Computed values

Calculations on tetragonal Cr₂SrC₂ [I4/mmm] with hybrid DFT (HSE06) (remark: without LO-TO splitting) yield a highest phonon wavenumber at q = 0 (without LO–TO splitting) of 579 1/cm.